formula	space group	case	theory	remark	result
zirconium nitride	Fm-3m	randomly distributed N vacancies, concentration 6% on the nitrogen sublattice, 2.9 per 100 sites overall, frozen ions, orientationally averaged	r2SCAN + Kubo-Greenwood on PBEsol geometries	not checked against measurements	ρ0 32.0 μΩ·cm; ratio of residual resistivity ρ0 to defect content 11 μΩ cm per % of sites
SiH2(NHtBu)2 adsorbed on α-cristobalite SiO2(101) with 4.9 single silanols per nm²	-	adsorbed without dissociation, 0.61/nm²	r2SCAN+rVV10	-	surface preparation energy (distortion to the adsorption geometry) 0.27 eV; adsorbate distortion energy 0.24 eV; adsorbate-slab interaction energy, excluding deformation energies -1.64 eV; nonlocal dispersion contribution to the adsorption energy -0.49 eV
the reaction Ti(CH3)I3* → TiI3* + CH3* on Al-terminated γ-TiAl(110)	-	-	harmonic transition-state theory on optB88-vdW//rev-vdW-DF2	the same calculation in rev-vdW-DF2 missed its lab check on barriers	base-10 logarithm of the forward reaction rate constant in s⁻¹ at 200 °C 8.5; base-10 logarithm of the forward reaction rate constant in s⁻¹ at 300 °C 9.4; base-10 logarithm of the forward reaction rate constant in s⁻¹ at 400 °C 10.1; base-10 logarithm of the per-site reverse rate constant in s⁻¹ at 300 °C and unit coverages 9.0
H/Si(100)-(2×1) (1 ML, one H per dimer atom)	-	surface Si atom (bonded to H and 2 Si, and to N of the adsorbate; 0.1 Å above the adsorbate-free surface's top heavy atom) beside reacted Co(CO)3(NO) (inserted into a surface Si-Si bond), areal coverage of 0.85 per square nanometer	PBEsol ΔSCF on r2SCAN+rVV10 geometries	its lab check passed, but had no case like this; other products may be lower	Si 2p3/2 binding energy (referenced to the vacuum level of the adsorbate-free surface, calibrated to one measured line) 104.66 eV; Si 2p3/2 CLS relative to the substrate component 0.67 eV
gaseous LaCl2I⁻	-	doublet, anion of: dichloroiodolanthanum	ωB97X-D3(BJ)	-	mode 2 harmonic frequency (6 modes sorted low to high) 45 1/cm; mode 3 harmonic frequency (6 modes sorted low to high) 59 1/cm; mode 4 harmonic frequency (6 modes sorted low to high) 163 1/cm; mode 5 harmonic frequency (6 modes sorted low to high) 278 1/cm; mode 6 harmonic frequency (6 modes sorted low to high) 290 1/cm
F-for-O substitution at the (100)-plane 180° ferroelectric domain wall in o-phase (Pca2_1) HfO2	-	with the tetragonal pattern reversed and the polar layers in register, charge +1, defect at (0.25, 0.75, 0.25) of the non-polar parent's cell, 3-fold O site, one defect per 51 Å² of wall, wall moving with oxygen crossing the cation plane	LDA on r2SCAN+rVV10 geometries	not checked against measurements	DW migration barrier, defect-free, same wall area 0.124 eV
Mo-doped SnO2 (P42/mnm, 3.12% of Sn sites substituted, 8.6×10²⁰ cm⁻³)	-	periodic dopants in charge state q = 0, undoped lattice parameters from r2SCAN, w/o SOC	r2SCAN	not checked against measurements; one dopant per cell can't show mixed charge states; dopant states pin the Fermi level, so the carrier count is an estimate	ratio of free-electron concentration to dopant concentration 0.10
nickel disilicide	Fm-3m	suspended (111)-oriented film, 1.24 nm in thickness,, conduction along [1-21] at 300 K, slab of 12 atomic layers cleaved to leave Si 0.78 Å above the underlying Ni plane on each face, ordered array of 8 H adatoms per nm² on the upper face	RPBE on rescaled r2SCAN geometries	not checked against measurements	conductance per unit width in the ballistic limit 8.12 G₀/nm; area-normalized ballistic conductance 0.498 ×10¹⁵ S/m²; ballistic conductance per unit area normalised by its bulk value 0.802; relative conductivity σ/σ_bulk (constant-τ approximation, same τ for both) 0.706; fraction of the adsorbate-free film's ballistic conductance along the same lattice direction 0.902